Calculated properties

Formula & Space group & System & Theory & Remark & ¹⁷O A$_{iso}$ [MHz] & Anisotropic part b of the ¹⁷O hyperfine interaction (A∥ = a$_{iso}$ + 2b) [MHz] \\
\hline
ordered Hf$_{0.5}$Zr$_{0.5}$O$_{2}$ & #7 & pair made of strontium at the hafnium position and the oxygen vacancy (Sr$_\text{Hf}$–V$_\text{O}$), polar orthorhombic phase, Hf and Zr in alternate (001) planes, charge -1, spin 1/2, on the O site with 2 Hf and 1 Zr at a mean 2.11 Å, about C1 symmetry, nucleus: O with 2 Hf at 2.09 to 2.33 Å and 2 Zr at 2.16 to 2.24 Å, 2.24 Å from the atom with the most spin & r²SCAN on HSE06 geometries & in a test radical the isotropic part was over 25% off the all-electron value & -18.3 & -5.20 \\